Simulation summary

formula	symmetry	case	functional	remark	result
FeRu3	C2/m	-	PBEsol	not the ground state	DOS within ~0.2 eV of E_F 1.209 states/eV per atom; Fermi-surface average of v_F 4.056 10⁵ m/s; spin polarization near E_F -10.10 %; G_VRH 179.0 GPa; Young's modulus E in the Hill approximation 435.8 GPa; maximum local spin moment 1.524 μB
ReMoS3Te	P3m1	at 3 GPa	HSE06+D3(BJ)	-	DOS within ~0.2 eV of E_F 0.264 states/eV per atom